r²SCAN+rVV10 run on In3Te (I4/mmm, no. 139) finished: bare Drude plasma energy = 4.32 eV, lowest principal unscreened plasma frequency = 3.57 eV, energy of the lowest-lying plasmon = 11.93 eV, plasmonic quality factor −ε1/ε2 at 633 nm = 0.38, solar absorptance of an opaque sample = 30 %, visible light transmittance of a 10 nm film = 13 %